the second transition state in the aqueous cleavage of the Ge-O bond of Ge(OH)3-OSiH3 (a cluster model of SiGe's oxide) by H3PO4 (no further explicit waters, etchant at 1 mol/L, associative path; at this point: Ge-O breaks) was studied in ωB97M-V/SMD//B3LYP-D4, where its Wiberg bond order (WBO) of the germanium–oxygen bond to the leaving group equals 0.10, its intrinsic atomic orbital (IAO) charge on the Ge center equals 1.79 e and its IAO atomic charge on the departing O atom equals -0.87 e.